With r2SCANh, we obtain for cubic Sc(BH4)3 in Fm-3c an average energy required to remove all H2 of 0.28 eV per molecule and a theoretical weight loss on complete H2 release of 13.52 %.